DFT results

| crystal | system | method | highest local vibrational mode (LVM) frequency with only this atom allowed to move [cm⁻¹] | Einstein-oscillator wavenumber ν̃_E for one atom vibrating along its second-stiffest axis in an otherwise rigid lattice [cm⁻¹] | lowest vibrational wavenumber from the single-atom partial Hessian (all other atoms frozen) [cm⁻¹] |
|---|---|---|---|---|---|
| elemental silicon (Si) | N–S defect pair (N_Si–S_Si), charge +1, C3v symmetry, atom: the defect's S, with 3 Si as neighbours | r2SCAN | 287 | 285 | 216 |